{"compound": "Hf6CoTe2", "space_group": "P-62m", "system": "on the lattice of Hf6CoSe2", "method": "r2SCAN meta-GGA", "calculated electronic band gap [eV]": 0.00}
{"compound": "Sr2CaRhS6", "space_group": "P21/c", "method": "r2SCAN meta-GGA", "bulk elastic modulus [GPa]": 60}
{"compound": "Ca2TeF2", "space_group": "P-3m1", "system": "(11-20) biaxial strain, ε = -1.5%", "method": "vdW-DF2", "calculated direct gap Eg,dir [eV]": 1.409}
{"compound": "Ba5AuZn4", "space_group": "P4/mmm", "system": "uniaxial strain ε = +0.75% along [100]", "method": "r2SCAN+rVV10+SOC", "density of electronic states g(E) within roughly 0.2 eV on either side of the Fermi level [states/eV per atom]": 0.853}
{"compound": "C20H12As4S4", "space_group": "C2/c", "method": "r2SCAN+D3(BJ)-ATM", "calculated direct gap Eg,dir [eV]": 1.169}
{"compound": "V2PdAu", "space_group": "P4/mmm", "method": "HSEsol", "calculated electronic band gap [eV]": 0.00}
{"compound": "Mg2SnCdSe4", "space_group": "C2/m", "system": "(010) biaxial strain, ε = -1.5%", "method": "HSE06 hybrid DFT", "mean atomic volume [Å3/atom]": 22.4}
{"compound": "SrVAlS4", "space_group": "P4/nbm", "method": "PET-OMat-S (machine-learned potential)", "formation enthalpy [eV per atom]": -1.25}